Computed values

With DFT (PBEsol), we obtain for RbNa2TaSe4 (I-42m) a C44 of 4.77 GPa.
Calculations on BaLa2Co (P-3m1) with MACE-MPA-0 (machine-learned potential) yield a C44 of 3.67 GPa, a Voigt-Reuss-Hill Poisson ratio ν_VRH of 0.396, a polycrystalline P-wave velocity of 2.225 km/s, an aggregate shear-wave velocity V_S of 0.925 km/s and a θ_D from elastic constants of 93.64 K.
With PET-MAD-S 1.6 (machine-learned potential), we obtain for Fr2HCl (R-3m) a C44 of 6.42 GPa, a Voigt-Reuss-Hill Poisson ratio ν_VRH of 0.271, a polycrystalline P-wave velocity of 1.969 km/s, an aggregate shear-wave velocity V_S of 1.103 km/s and a θ_D from elastic constants of 109.2 K.
With SevenNet-0 (machine-learned potential), we obtain for Pt4Ni3Sn (I4/mmm) a C44 of 71.94 GPa, a Voigt-Reuss-Hill Poisson ratio ν_VRH of 0.377, a polycrystalline P-wave velocity of 4.197 km/s, an aggregate shear-wave velocity V_S of 1.864 km/s and a θ_D from elastic constants of 256.2 K.
With BLYP, we obtain for Cs2PdH4 (P42/mnm) a C44 of 3.24 GPa, a Voigt-Reuss-Hill Poisson ratio ν_VRH of 0.316, a polycrystalline P-wave velocity of 2.220 km/s, an aggregate shear-wave velocity V_S of 1.151 km/s and a θ_D from elastic constants of 127.9 K.
Calculations on Mg2Pt4Pd2B (I4/mmm) with PET-OMAD-S (machine-learned potential) yield a C44 of 51.42 GPa, a Voigt-Reuss-Hill Poisson ratio ν_VRH of 0.347, a polycrystalline P-wave velocity of 4.287 km/s, an aggregate shear-wave velocity V_S of 2.074 km/s and a θ_D from elastic constants of 285.0 K.
With PET-OMat-S (machine-learned potential), we obtain for Nb2MoSi2 (P4/mbm) a C44 of 131.7 GPa, a Voigt-Reuss-Hill Poisson ratio ν_VRH of 0.265, a polycrystalline P-wave velocity of 6.953 km/s, an aggregate shear-wave velocity V_S of 3.933 km/s and a θ_D from elastic constants of 521.7 K.
With DFT (PBEsol), we obtain for NaAgC2 (P4/mmm) a C44 of 3.29 GPa and a Voigt-Reuss-Hill Poisson ratio ν_VRH of 0.288.